Relaxed structures from a DFT study of interstitial He at the Si core of the basal 90° Shockley partial in SiC (P63mc)

They can include metastable forms and reference structures, such as a clean host or a free molecule. Learned potentials proposed many of the starting structures, and made any amorphous part.

The defect in the dipole's cell (C448HeSi448), relaxed in r2SCAN:
897
Lattice="19.5304 -20.1947 -1.4829 17.7455 20.1947 1.5496 0 0 12.3107" pbc="T T T"
C 7.011 -2.98 -0.084
Si 5.333 -2.254 -0.104
C 19.107 -17.97 -0.037
Si 20.904 -17.345 -0.037
C 20.986 -15.451 -0.012
C 15.694 -15.423 -0.016
Si 17.466 -14.801 -0.01
Si 22.778 -14.827 -0.005
C 17.502 -12.908 0.012
C 22.816 -12.921 0.022
Si 15.739 -12.275 0.014
Si 21.043 -12.286 0.02
Si 26.39 -12.313 0.046
C 10.429 -10.415 0.024
C 15.737 -10.396 0.033
C 21.052 -10.391 0.04
Si 13.963 -9.778 0.033
Si 19.272 -9.761 0.041
Si 24.619 -9.747 0.049
C 8.648 -7.952 0.005
Si 10.42 -7.357 0.038
C 31.813 -5.316 0.026
Si 6.934 -4.853 -0.033
Si 28.179 -4.574 0.036
C 33.738 -2.811 -0.009
C 28.169 -2.6 0.001
Si 31.97 -2.149 -0.025
C 26.399 -10.395 0.052
C 13.941 -7.9 0.052
C 19.249 -7.864 0.06
C 24.615 -7.831 0.065
C 29.973 -7.823 0.051
Si 15.695 -7.259 0.061
Si 21.021 -7.232 0.066
Si 26.399 -7.176 0.066
C 10.411 -5.508 0.062
C 15.643 -5.375 0.086
C 20.965 -5.341 0.088
C 26.382 -5.255 0.08
Si 12.138 -4.819 0.085
Si 17.39 -4.728 0.091
Si 22.734 -4.697 0.094
C 12.082 -2.934 0.133
C 17.274 -2.835 0.115
C 22.614 -2.805 0.121
Si 15.479 -2.219 0.125
Si 20.787 -2.189 0.117
Si 26.221 -2.075 0.13
C 20.565 -0.305 0.134
Si 18.762 0.322 0.128
Si 10.319 -2.407 0.156
C 15.252 -0.334 0.153
Si 13.425 0.279 0.199
Si 24.013 0.337 0.157
C 25.84 -0.225 0.294
C 9.896 -0.573 0.452
C 8.309 -0.558 1.101
C 29.633 -0.193 1.302
C 4.437 -2.876 1.447
Si 7.889 -2.392 1.441
Si 2.714 -2.214 1.449
C 2.933 -0.318 1.41
Si 4.76 0.293 1.364
Si 31.421 0.388 1.422
C 4.94 2.184 1.428
Si 6.779 2.768 1.438
Si 18.249 -17.332 1.505
C 23.659 -15.471 1.53
C 18.332 -15.441 1.526
Si 14.838 -14.775 1.528
Si 20.113 -14.812 1.531
C 14.86 -12.893 1.549
Si 7.766 -7.351 1.538
C 7.779 -5.495 1.521
C 31.001 -2.758 1.528
Si 34.671 -2.185 1.523
Si 29.211 -2.049 1.499
C 34.883 -0.291 1.487
Si 36.687 0.334 1.498
C 31.594 2.277 1.497
Si 33.367 2.883 1.51
Si 28.192 3.034 1.527
C 6.821 4.677 1.494
C 28.19 4.879 1.542
Si 29.957 5.457 1.539
Si 10.43 10.44 1.543
C 15.8 12.31 1.53
C 21.1 12.283 1.534
Si 17.585 12.932 1.527
Si 22.871 12.886 1.535
Si 12.242 12.976 1.528
C 17.645 14.824 1.505
C 22.908 14.763 1.511
Si 14.1 15.486 1.502
Si 19.435 15.452 1.5
C 19.555 17.349 1.468
Si 17.812 17.996 1.468
C 20.153 -12.913 1.554
C 25.489 -12.945 1.577
Si 13.094 -12.27 1.551
Si 18.385 -12.283 1.555
Si 23.713 -12.295 1.567
C 13.089 -10.404 1.568
C 18.389 -10.394 1.575
C 23.726 -10.389 1.583
Si 11.314 -9.806 1.566
Si 16.614 -9.765 1.576
Si 21.942 -9.755 1.583
Si 27.291 -9.746 1.594
C 11.302 -7.945 1.577
C 16.587 -7.875 1.596
C 21.927 -7.851 1.602
C 27.296 -7.817 1.601
Si 13.053 -7.298 1.593
Si 18.351 -7.243 1.603
Si 23.706 -7.21 1.607
Si 29.079 -7.169 1.589
C 13.018 -5.424 1.62
C 18.293 -5.356 1.625
C 23.663 -5.311 1.627
C 29.093 -5.234 1.576
Si 9.541 -4.917 1.602
Si 14.751 -4.752 1.629
Si 20.051 -4.715 1.631
Si 30.925 -4.658 1.562
Si 25.443 -4.644 1.63
C 10.509 2.085 1.648
C 21.24 2.225 1.647
C 26.478 2.402 1.641
Si 12.302 2.77 1.648
Si 17.698 2.837 1.641
Si 22.973 2.88 1.647
C 12.236 4.673 1.604
C 17.613 4.726 1.612
C 22.919 4.762 1.611
Si 8.627 5.288 1.561
Si 14.02 5.332 1.604
Si 19.378 5.364 1.608
Si 24.664 5.429 1.597
C 8.637 7.22 1.555
C 13.991 7.24 1.579
C 19.339 7.257 1.584
C 24.643 7.299 1.578
C 29.959 7.325 1.559
Si 12.204 7.865 1.57
Si 17.558 7.88 1.579
Si 22.869 7.894 1.58
Si 28.182 7.922 1.563
C 12.206 9.779 1.55
C 17.55 9.771 1.557
C 22.856 9.766 1.563
Si 15.776 10.408 1.551
Si 21.089 10.396 1.556
Si 26.398 10.38 1.566
C 9.556 -3.087 1.666
C 14.649 -2.86 1.662
C 19.931 -2.822 1.655
C 25.345 -2.745 1.667
Si 12.866 -2.26 1.682
Si 18.122 -2.202 1.656
Si 23.473 -2.162 1.668
C 17.915 -0.316 1.67
C 23.188 -0.296 1.717
Si 16.102 0.309 1.683
Si 21.404 0.33 1.68
He 24.802 1.239 1.686
C 15.935 2.202 1.651
C 12.575 -0.377 1.764
Si 10.704 0.185 1.892
Si 26.687 0.531 1.89
Si 7.492 0.207 2.747
Si 28.86 0.548 2.816
C 5.62 -0.36 2.874
C 19.107 -17.97 3.041
Si 20.904 -17.345 3.041
Si 6.934 -4.853 3.045
C 7.011 -2.98 2.993
Si 5.333 -2.254 2.973
C 32.242 -0.262 2.977
Si 2.075 0.321 2.957
Si 34.041 0.35 3.021
C 7.685 2.105 2.967
C 2.243 2.213 2.98
C 34.211 2.24 3.047
C 29.025 2.397 3.046
Si 4.058 2.826 2.975
Si 30.78 2.946 3.046
Si 5.931 5.333 3.034
C 14.976 14.841 3.044
C 20.289 14.807 3.044
Si 22.07 15.422 3.04
Si 16.779 15.466 3.039
C 16.897 17.363 3.013
C 20.986 -15.451 3.066
C 15.694 -15.424 3.063
Si 17.466 -14.801 3.068
Si 22.778 -14.827 3.073
C 17.501 -12.908 3.09
C 22.816 -12.921 3.1
Si 15.738 -12.275 3.092
Si 21.043 -12.286 3.098
Si 26.39 -12.313 3.123
C 10.429 -10.415 3.102
C 15.737 -10.396 3.111
C 21.052 -10.391 3.117
C 26.399 -10.395 3.129
Si 13.963 -9.778 3.111
Si 19.272 -9.76 3.118
Si 24.62 -9.747 3.127
C 8.648 -7.952 3.083
C 13.941 -7.9 3.129
C 19.249 -7.864 3.138
C 24.615 -7.83 3.142
C 29.973 -7.823 3.129
Si 10.42 -7.357 3.115
Si 15.695 -7.259 3.138
Si 21.021 -7.232 3.144
Si 26.399 -7.176 3.143
C 10.411 -5.508 3.139
C 31.813 -5.316 3.104
Si 28.179 -4.573 3.113
C 33.738 -2.811 3.069
C 28.169 -2.598 3.079
Si 31.97 -2.149 3.053
Si 9.544 2.693 3.139
C 9.528 4.627 3.118
C 14.934 4.71 3.149
C 25.548 4.834 3.137
C 30.819 4.819 3.072
Si 11.32 5.298 3.133
Si 16.708 5.353 3.145
Si 22.029 5.382 3.148
Si 27.305 5.468 3.091
C 11.31 7.221 3.111
C 16.67 7.252 3.121
C 21.995 7.268 3.123
C 27.296 7.328 3.1
Si 9.531 7.867 3.095
Si 14.884 7.873 3.115
Si 20.219 7.883 3.119
Si 25.52 7.912 3.113
C 9.537 9.79 3.083
C 14.882 9.773 3.093
C 20.207 9.767 3.098
C 25.511 9.773 3.106
Si 13.105 10.418 3.087
Si 18.438 10.404 3.092
Si 23.738 10.385 3.099
C 13.127 12.33 3.069
C 18.457 12.299 3.07
C 23.739 12.259 3.079
Si 14.92 12.945 3.065
Si 20.234 12.918 3.068
C 15.643 -5.375 3.163
C 20.965 -5.341 3.166
C 26.383 -5.254 3.158
Si 12.138 -4.819 3.163
Si 17.39 -4.728 3.169
Si 22.734 -4.696 3.174
C 12.082 -2.934 3.21
C 17.274 -2.835 3.193
C 22.614 -2.805 3.206
Si 10.319 -2.407 3.234
Si 15.479 -2.219 3.203
Si 20.788 -2.189 3.199
Si 26.219 -2.069 3.208
C 15.252 -0.334 3.231
C 20.566 -0.305 3.22
Si 18.762 0.322 3.209
C 13.243 2.171 3.199
C 18.6 2.215 3.185
C 23.854 2.269 3.216
Si 15.017 2.818 3.184
Si 20.352 2.85 3.182
Si 25.581 2.974 3.185
C 20.274 4.737 3.152
Si 13.425 0.279 3.276
Si 24.011 0.352 3.302
C 25.836 -0.208 3.367
C 9.896 -0.573 3.53
C 8.309 -0.558 4.178
C 29.633 -0.195 4.387
Si 4.76 0.293 4.441
C 4.437 -2.876 4.524
Si 7.889 -2.391 4.519
Si 2.714 -2.214 4.527
C 2.933 -0.318 4.487
Si 31.421 0.387 4.505
C 4.94 2.184 4.506
Si 6.779 2.768 4.515
C 19.555 17.349 4.546
Si 17.812 17.996 4.546
C 18.009 19.892 4.519
Si 18.25 -17.333 4.583
C 23.659 -15.471 4.608
C 18.332 -15.441 4.604
Si 14.836 -14.776 4.605
Si 20.113 -14.812 4.609
C 14.859 -12.894 4.627
C 20.153 -12.913 4.632
Si 13.093 -12.271 4.629
Si 18.385 -12.283 4.633
Si 23.713 -12.295 4.644
C 13.088 -10.405 4.646
Si 11.313 -9.806 4.644
Si 7.766 -7.351 4.616
C 7.779 -5.495 4.598
Si 30.925 -4.659 4.64
C 31.001 -2.758 4.606
Si 34.671 -2.185 4.601
Si 29.211 -2.05 4.578
C 34.883 -0.291 4.565
Si 36.687 0.334 4.576
C 31.595 2.276 4.577
Si 33.367 2.883 4.589
Si 28.174 3.022 4.604
C 6.821 4.677 4.571
C 28.182 4.87 4.619
Si 8.627 5.288 4.638
Si 29.952 5.452 4.616
C 8.637 7.22 4.633
C 29.956 7.321 4.636
Si 12.204 7.865 4.647
Si 28.181 7.922 4.641
C 12.206 9.779 4.628
C 17.55 9.771 4.635
C 22.856 9.766 4.641
Si 10.43 10.44 4.621
Si 15.776 10.408 4.628
Si 21.088 10.397 4.634
Si 26.397 10.38 4.644
C 15.8 12.31 4.607
C 21.1 12.283 4.611
Si 17.584 12.932 4.604
Si 22.871 12.887 4.613
Si 12.242 12.976 4.605
C 17.645 14.825 4.582
C 22.908 14.763 4.588
Si 14.1 15.486 4.579
Si 19.435 15.452 4.577
C 25.489 -12.945 4.654
C 18.389 -10.394 4.653
C 23.726 -10.389 4.661
Si 16.614 -9.765 4.654
Si 21.942 -9.755 4.661
Si 27.291 -9.746 4.672
C 11.301 -7.945 4.655
C 16.587 -7.875 4.674
C 21.927 -7.851 4.679
C 27.296 -7.817 4.678
Si 13.053 -7.298 4.67
Si 18.351 -7.243 4.68
Si 23.706 -7.211 4.685
Si 29.079 -7.169 4.667
C 13.018 -5.424 4.697
C 18.292 -5.356 4.703
C 23.664 -5.312 4.706
C 29.093 -5.234 4.654
Si 9.541 -4.917 4.679
Si 14.75 -4.752 4.707
Si 20.051 -4.716 4.709
Si 25.444 -4.645 4.707
C 9.556 -3.087 4.744
C 14.649 -2.86 4.739
C 19.929 -2.823 4.734
C 25.348 -2.744 4.745
Si 18.121 -2.202 4.734
C 17.914 -0.317 4.749
C 10.509 2.085 4.726
C 15.935 2.202 4.729
C 21.243 2.229 4.728
C 26.439 2.392 4.723
Si 12.302 2.77 4.725
Si 17.697 2.837 4.719
Si 22.979 2.885 4.733
C 12.236 4.673 4.682
C 17.613 4.726 4.69
C 22.918 4.767 4.693
Si 14.02 5.332 4.681
Si 19.378 5.365 4.686
Si 24.663 5.432 4.676
C 13.991 7.24 4.657
C 19.338 7.258 4.662
C 24.643 7.302 4.656
Si 17.558 7.88 4.657
Si 22.868 7.894 4.658
Si 12.866 -2.26 4.759
Si 23.48 -2.167 4.751
C 12.575 -0.377 4.842
C 23.204 -0.292 4.816
Si 16.101 0.309 4.761
Si 21.406 0.337 4.764
Si 10.704 0.185 4.969
Si 26.624 0.545 4.956
Si 7.492 0.207 5.825
Si 28.836 0.548 5.884
C 5.62 -0.36 5.952
Si 2.075 0.321 6.035
C 7.685 2.105 6.045
C 19.107 -17.97 6.119
Si 20.905 -17.345 6.119
C 20.986 -15.451 6.144
C 15.692 -15.424 6.14
Si 17.466 -14.801 6.146
Si 6.934 -4.853 6.122
C 7.011 -2.98 6.071
C 33.738 -2.811 6.146
Si 5.333 -2.254 6.051
Si 31.97 -2.149 6.131
C 32.243 -0.263 6.056
Si 34.041 0.349 6.099
C 2.244 2.213 6.058
C 34.211 2.24 6.125
C 29.014 2.395 6.121
Si 4.058 2.826 6.053
Si 30.773 2.944 6.122
C 30.815 4.817 6.15
Si 5.931 5.333 6.111
C 13.127 12.33 6.147
C 18.457 12.3 6.147
Si 14.92 12.945 6.143
Si 20.234 12.918 6.146
C 14.977 14.841 6.122
C 20.289 14.807 6.121
Si 22.07 15.422 6.118
Si 16.779 15.465 6.117
C 16.897 17.363 6.091
Si 22.778 -14.827 6.151
C 17.501 -12.908 6.168
C 22.816 -12.921 6.177
Si 15.738 -12.276 6.169
Si 21.043 -12.287 6.175
Si 26.39 -12.314 6.201
C 10.429 -10.416 6.179
C 15.736 -10.397 6.188
C 21.052 -10.391 6.195
C 26.4 -10.396 6.207
Si 13.963 -9.779 6.188
Si 19.272 -9.761 6.196
Si 24.62 -9.748 6.204
C 8.648 -7.952 6.161
C 13.94 -7.9 6.207
C 19.249 -7.865 6.216
C 24.616 -7.831 6.22
C 29.973 -7.823 6.206
Si 10.42 -7.357 6.193
Si 15.695 -7.259 6.216
Si 21.021 -7.233 6.221
Si 26.399 -7.177 6.221
C 10.411 -5.508 6.217
C 15.642 -5.375 6.241
C 20.965 -5.342 6.243
C 26.383 -5.255 6.235
C 31.813 -5.316 6.182
Si 12.137 -4.819 6.24
Si 17.39 -4.728 6.246
Si 28.179 -4.574 6.191
C 28.169 -2.6 6.156
Si 9.544 2.693 6.216
C 9.528 4.627 6.196
C 14.934 4.711 6.227
C 20.273 4.738 6.23
C 25.546 4.832 6.215
Si 11.32 5.298 6.211
Si 16.708 5.354 6.223
Si 22.028 5.385 6.226
Si 27.302 5.466 6.168
C 11.31 7.221 6.188
C 16.67 7.252 6.199
C 21.994 7.27 6.201
C 27.295 7.327 6.178
Si 9.531 7.867 6.172
Si 14.884 7.873 6.192
Si 20.218 7.884 6.197
Si 25.52 7.912 6.191
C 9.537 9.79 6.16
C 14.882 9.773 6.171
C 20.207 9.768 6.176
C 25.511 9.773 6.184
Si 13.105 10.418 6.164
Si 18.438 10.404 6.17
Si 23.738 10.386 6.177
C 23.739 12.259 6.157
Si 22.734 -4.697 6.251
C 12.082 -2.934 6.288
C 17.273 -2.836 6.271
C 22.615 -2.806 6.283
Si 10.319 -2.407 6.312
Si 15.478 -2.219 6.28
Si 20.787 -2.19 6.276
Si 26.223 -2.074 6.286
C 15.25 -0.334 6.308
C 20.568 -0.306 6.297
Si 18.763 0.322 6.286
C 13.243 2.171 6.277
C 18.601 2.215 6.263
C 23.866 2.26 6.272
Si 15.016 2.818 6.262
Si 20.352 2.851 6.26
Si 25.571 2.97 6.255
Si 13.424 0.279 6.354
Si 24.045 0.369 6.355
C 25.841 -0.218 6.454
C 9.896 -0.573 6.607
C 8.308 -0.558 7.256
C 29.624 -0.194 7.458
Si 4.76 0.293 7.519
C 4.437 -2.876 7.602
Si 7.889 -2.391 7.597
Si 2.714 -2.214 7.604
C 2.933 -0.318 7.565
C 34.884 -0.291 7.643
Si 31.415 0.387 7.579
C 4.94 2.184 7.584
Si 6.779 2.768 7.593
C 6.821 4.677 7.649
C 19.555 17.349 7.623
Si 17.812 17.996 7.624
C 18.009 19.892 7.597
Si 18.249 -17.333 7.66
C 23.659 -15.471 7.686
C 18.331 -15.441 7.681
Si 14.836 -14.776 7.682
Si 20.113 -14.812 7.686
C 14.859 -12.894 7.704
C 20.153 -12.913 7.71
C 25.489 -12.945 7.732
Si 13.093 -12.271 7.706
Si 18.385 -12.283 7.71
Si 23.713 -12.295 7.722
C 13.088 -10.405 7.723
C 18.389 -10.394 7.73
C 23.726 -10.389 7.739
Si 11.313 -9.807 7.721
Si 16.614 -9.765 7.731
Si 21.942 -9.755 7.738
Si 27.291 -9.746 7.749
C 11.301 -7.945 7.732
Si 7.767 -7.351 7.693
Si 13.053 -7.298 7.748
Si 29.08 -7.169 7.744
C 7.779 -5.495 7.676
C 29.093 -5.234 7.731
Si 30.925 -4.659 7.718
C 31 -2.758 7.684
Si 34.671 -2.185 7.679
Si 29.209 -2.05 7.655
Si 36.687 0.333 7.654
C 31.592 2.275 7.653
Si 33.365 2.882 7.666
Si 28.169 3.02 7.68
C 28.181 4.869 7.696
Si 8.627 5.288 7.716
Si 29.95 5.451 7.694
C 8.637 7.22 7.71
C 13.991 7.24 7.734
C 19.338 7.258 7.739
C 24.643 7.301 7.734
C 29.955 7.32 7.714
Si 12.204 7.865 7.725
Si 17.557 7.88 7.734
Si 22.868 7.895 7.736
Si 28.181 7.921 7.718
C 12.206 9.779 7.706
C 17.55 9.771 7.712
C 22.856 9.767 7.718
Si 10.43 10.44 7.699
Si 15.776 10.408 7.706
Si 21.088 10.397 7.712
Si 26.397 10.38 7.721
C 15.8 12.31 7.685
C 21.1 12.283 7.689
Si 17.584 12.932 7.682
Si 22.871 12.887 7.69
Si 12.242 12.976 7.683
C 17.645 14.825 7.66
C 22.908 14.763 7.666
Si 14.1 15.486 7.657
Si 19.435 15.452 7.655
C 16.587 -7.875 7.752
C 21.927 -7.852 7.757
C 27.296 -7.818 7.756
Si 18.35 -7.244 7.758
Si 23.707 -7.212 7.762
C 13.017 -5.424 7.775
C 18.292 -5.356 7.781
C 23.664 -5.313 7.782
Si 9.541 -4.917 7.757
Si 14.75 -4.752 7.785
Si 20.051 -4.716 7.786
Si 25.444 -4.646 7.785
C 9.556 -3.087 7.822
C 14.649 -2.86 7.817
C 19.928 -2.823 7.81
C 25.349 -2.746 7.822
Si 12.866 -2.26 7.837
Si 18.12 -2.203 7.811
Si 23.483 -2.16 7.823
C 17.913 -0.317 7.825
Si 16.101 0.309 7.838
Si 21.413 0.337 7.837
C 10.509 2.085 7.804
C 15.934 2.202 7.806
C 21.247 2.229 7.802
C 26.433 2.39 7.794
Si 12.302 2.77 7.803
Si 17.697 2.837 7.796
Si 22.986 2.876 7.802
C 12.236 4.673 7.76
C 17.612 4.726 7.767
C 22.92 4.761 7.767
Si 14.019 5.332 7.759
Si 19.377 5.365 7.764
Si 24.663 5.431 7.752
C 12.574 -0.377 7.92
C 23.214 -0.282 7.875
Si 10.703 0.185 8.047
Si 26.624 0.544 8.037
Si 7.492 0.207 8.903
C 5.62 -0.36 9.03
Si 28.835 0.549 8.961
C 7.011 -2.98 9.148
Si 5.333 -2.254 9.129
C 32.24 -0.262 9.132
Si 2.075 0.321 9.113
C 7.685 2.105 9.123
C 2.244 2.213 9.136
Si 4.058 2.826 9.131
C 19.107 -17.97 9.196
Si 20.904 -17.345 9.196
C 20.986 -15.451 9.221
C 15.693 -15.424 9.217
Si 17.466 -14.801 9.223
Si 22.778 -14.827 9.228
C 17.501 -12.908 9.245
Si 15.738 -12.276 9.246
C 8.648 -7.952 9.238
Si 6.934 -4.853 9.2
C 33.737 -2.811 9.224
C 28.169 -2.6 9.234
Si 31.969 -2.149 9.209
Si 34.039 0.35 9.176
C 34.21 2.24 9.202
C 29.013 2.395 9.196
Si 30.772 2.944 9.199
C 30.815 4.817 9.227
Si 5.931 5.333 9.189
Si 27.302 5.466 9.246
Si 9.531 7.867 9.25
C 9.537 9.79 9.238
C 14.882 9.773 9.248
Si 13.105 10.418 9.242
Si 18.438 10.404 9.248
C 13.127 12.33 9.225
C 18.457 12.299 9.225
C 23.739 12.259 9.235
Si 14.92 12.945 9.22
Si 20.234 12.918 9.223
C 14.976 14.841 9.2
C 20.289 14.807 9.199
Si 22.07 15.422 9.196
Si 16.779 15.465 9.195
C 16.897 17.363 9.168
C 22.816 -12.921 9.255
Si 21.043 -12.287 9.253
Si 26.39 -12.314 9.279
C 10.429 -10.416 9.257
C 15.737 -10.396 9.266
C 21.052 -10.391 9.273
C 26.4 -10.396 9.285
Si 13.963 -9.778 9.266
Si 19.272 -9.761 9.274
Si 24.62 -9.748 9.282
C 13.94 -7.9 9.284
C 19.249 -7.865 9.293
C 24.616 -7.831 9.297
C 29.973 -7.823 9.284
Si 10.42 -7.357 9.271
Si 15.695 -7.259 9.293
Si 21.021 -7.233 9.299
Si 26.399 -7.177 9.299
C 10.411 -5.508 9.295
C 15.642 -5.375 9.319
C 20.965 -5.342 9.32
C 26.383 -5.256 9.313
C 31.813 -5.316 9.259
Si 12.138 -4.819 9.318
Si 17.39 -4.728 9.324
Si 22.734 -4.698 9.326
Si 28.179 -4.574 9.269
C 17.273 -2.836 9.348
C 18.601 2.215 9.338
C 23.866 2.259 9.345
Si 9.544 2.693 9.294
Si 15.016 2.818 9.339
Si 20.353 2.851 9.335
Si 25.571 2.969 9.33
C 9.528 4.627 9.274
C 14.934 4.71 9.305
C 20.274 4.738 9.307
C 25.546 4.831 9.292
Si 11.32 5.298 9.289
Si 16.708 5.354 9.301
Si 22.029 5.383 9.301
C 11.31 7.221 9.266
C 16.67 7.252 9.276
C 21.995 7.268 9.277
C 27.295 7.326 9.255
Si 14.884 7.873 9.27
Si 20.219 7.884 9.275
Si 25.52 7.912 9.268
C 20.207 9.767 9.254
C 25.511 9.773 9.262
Si 23.738 10.386 9.254
C 12.082 -2.934 9.366
C 22.614 -2.807 9.353
Si 10.319 -2.407 9.389
Si 15.478 -2.219 9.358
Si 20.787 -2.19 9.351
Si 26.222 -2.075 9.364
C 15.25 -0.334 9.386
C 20.566 -0.306 9.368
Si 13.424 0.279 9.431
Si 18.762 0.322 9.361
Si 24.044 0.367 9.422
C 13.243 2.171 9.355
C 25.84 -0.219 9.532
C 9.896 -0.573 9.685
C 8.309 -0.558 10.334
C 29.623 -0.193 10.536
C 2.933 -0.318 10.643
Si 4.76 0.293 10.597
Si 18.249 -17.332 10.738
C 4.437 -2.876 10.68
Si 7.889 -2.392 10.674
Si 2.714 -2.214 10.682
Si 29.209 -2.05 10.733
C 34.884 -0.291 10.719
Si 36.687 0.333 10.731
Si 31.415 0.387 10.656
C 4.94 2.184 10.661
C 31.593 2.276 10.729
Si 6.779 2.768 10.67
Si 33.366 2.882 10.742
C 6.821 4.677 10.727
C 17.645 14.824 10.738
C 22.908 14.763 10.744
Si 14.1 15.486 10.735
Si 19.436 15.452 10.733
C 19.556 17.349 10.701
Si 17.812 17.995 10.701
C 18.01 19.891 10.675
C 23.659 -15.471 10.763
C 18.332 -15.441 10.759
Si 14.838 -14.775 10.76
Si 20.113 -14.812 10.764
C 14.86 -12.893 10.782
C 20.153 -12.913 10.787
C 25.489 -12.945 10.81
Si 13.094 -12.27 10.783
Si 18.385 -12.283 10.788
Si 23.713 -12.295 10.8
C 13.089 -10.404 10.8
C 18.389 -10.394 10.808
C 23.726 -10.389 10.816
Si 11.313 -9.806 10.799
Si 16.614 -9.765 10.809
Si 21.942 -9.755 10.816
Si 27.291 -9.746 10.827
C 11.302 -7.945 10.81
C 16.587 -7.875 10.829
C 21.927 -7.852 10.835
C 27.296 -7.817 10.834
Si 7.766 -7.351 10.771
Si 13.053 -7.298 10.825
Si 18.351 -7.244 10.836
Si 23.706 -7.211 10.839
Si 29.079 -7.169 10.822
C 7.779 -5.495 10.754
C 29.092 -5.234 10.809
Si 9.541 -4.917 10.835
Si 30.925 -4.658 10.795
C 31 -2.757 10.761
Si 34.671 -2.185 10.756
Si 28.173 3.021 10.757
C 12.236 4.673 10.837
C 17.613 4.726 10.845
C 22.919 4.763 10.842
C 28.182 4.87 10.774
Si 8.627 5.288 10.794
Si 14.02 5.332 10.837
Si 19.378 5.365 10.841
Si 24.664 5.43 10.83
Si 29.952 5.452 10.771
C 8.637 7.22 10.788
C 13.991 7.24 10.812
C 19.338 7.258 10.817
C 24.643 7.3 10.811
C 29.956 7.321 10.792
Si 12.204 7.865 10.803
Si 17.558 7.88 10.812
Si 22.869 7.894 10.813
Si 28.181 7.921 10.796
C 12.206 9.779 10.783
C 17.55 9.771 10.79
C 22.856 9.766 10.796
Si 10.43 10.44 10.776
Si 15.776 10.408 10.784
Si 21.089 10.396 10.789
Si 26.397 10.38 10.799
C 15.8 12.31 10.763
C 21.1 12.283 10.767
Si 17.585 12.932 10.76
Si 22.871 12.887 10.768
Si 12.242 12.976 10.761
C 13.018 -5.424 10.853
C 18.292 -5.356 10.858
C 23.663 -5.313 10.859
Si 14.75 -4.752 10.862
Si 20.051 -4.716 10.864
Si 25.444 -4.647 10.862
C 9.556 -3.087 10.899
C 14.649 -2.86 10.895
C 19.929 -2.823 10.887
C 25.347 -2.748 10.898
Si 12.866 -2.26 10.915
Si 18.121 -2.202 10.888
Si 23.48 -2.17 10.895
C 17.913 -0.317 10.901
C 23.2 -0.295 10.931
Si 16.101 0.309 10.915
Si 21.405 0.336 10.909
C 10.509 2.085 10.881
C 15.935 2.202 10.883
C 21.245 2.228 10.878
C 26.438 2.388 10.867
Si 12.302 2.77 10.881
Si 17.697 2.837 10.873
Si 22.983 2.88 10.874
C 12.575 -0.377 10.997
Si 10.704 0.185 11.125
Si 26.624 0.542 11.116
Si 7.492 0.207 11.98
Si 28.84 0.553 12.041
C 5.62 -0.36 12.107
C 32.243 -0.262 12.208
Si 2.075 0.321 12.19
C 7.685 2.105 12.2
C 2.243 2.213 12.213
Si 4.058 2.826 12.208
C 16.897 17.363 12.246
Si 34.041 0.35 12.253
C 34.211 2.24 12.279
C 29.02 2.399 12.273
Si 30.777 2.946 12.275
C 30.818 4.819 12.304
Si 5.931 5.333 12.267
Si 27.304 5.467 12.325
C 11.31 7.221 12.344
C 27.296 7.327 12.333
Si 9.531 7.867 12.328
Si 14.884 7.873 12.348
Si 25.52 7.912 12.346
C 9.537 9.79 12.316
C 14.882 9.773 12.326
C 20.207 9.767 12.332
C 25.511 9.773 12.339
Si 13.105 10.418 12.32
Si 18.438 10.404 12.325
Si 23.738 10.385 12.332
C 13.127 12.33 12.302
C 18.458 12.299 12.303
C 23.739 12.259 12.312
Si 14.92 12.945 12.298
Si 20.234 12.918 12.301
C 14.976 14.841 12.277
C 20.289 14.807 12.277
Si 22.07 15.422 12.273
Si 16.779 15.465 12.273
C 13.243 2.171 12.432
C 18.6 2.215 12.416
C 23.858 2.257 12.407
Si 9.544 2.693 12.372
Si 15.017 2.818 12.417
Si 20.352 2.849 12.413
Si 25.582 2.969 12.404
C 9.528 4.627 12.351
C 14.934 4.71 12.382
C 20.274 4.736 12.384
C 25.548 4.831 12.37
Si 11.32 5.298 12.366
Si 16.708 5.353 12.378
Si 22.029 5.382 12.378
C 16.67 7.252 12.354
C 21.995 7.267 12.355
Si 20.219 7.883 12.352
C 18.009 19.892 13.752
